{"formula": "zinc-blende silicon carbide", "case": "F substitutional on C (FC), global-minimum configuration found for each charge state", "xc": "DD-r2SCAN", "remark": "not checked against measurements", "algebraically smallest eigenvalue of P_ij, the elastic dipole tensor, in the +1 charge state with E_F at the valence-band edge (positive if the crystal expands) [eV]": -4.9, "second-largest principal value of the elastic dipole tensor P_ij at q = +1 with the Fermi level at the valence band edge (positive sign for expansion) [eV]": 6.3, "P_1 in the +1 charge state for E_F = E_v (elastic dipole principal values ordered P_1 ≥ P_2 ≥ P_3, positive for dilatation of the crystal) [eV]": 17.5}
{"formula": "HfO2 (hafnium oxide)", "sg": "Pca21", "case": "Zr interstitial (Zr_i), in the lowest-lying minimum on its diffusion path", "xc": "HSE06", "remark": "depends on the cell's size; a rival form or path lies close; not checked against measurements", "algebraically smallest eigenvalue of P_ij, the elastic dipole tensor, in the +4 charge state with E_F at the valence-band edge (positive if the crystal expands) [eV]": 29.9, "second-largest principal value of the elastic dipole tensor P_ij at q = +4 with the Fermi level at the valence band edge (positive sign for expansion) [eV]": 39.5, "P_1 in the +4 charge state for E_F = E_v (elastic dipole principal values ordered P_1 ≥ P_2 ≥ P_3, positive for dilatation of the crystal) [eV]": 57.3}
{"formula": "α-alumina", "case": "Ge-vacancy pair (GeAl–VO), global-minimum configuration found for each charge state", "xc": "HSE06", "remark": "not checked against measurements", "algebraically smallest eigenvalue of P_ij, the elastic dipole tensor, in the -1 charge state with E_F at the valence-band edge (positive if the crystal expands) [eV]": 6.5, "second-largest principal value of the elastic dipole tensor P_ij at q = -1 with the Fermi level at the valence band edge (positive sign for expansion) [eV]": 19.0, "P_1 in the -1 charge state for E_F = E_v (elastic dipole principal values ordered P_1 ≥ P_2 ≥ P_3, positive for dilatation of the crystal) [eV]": 20.2}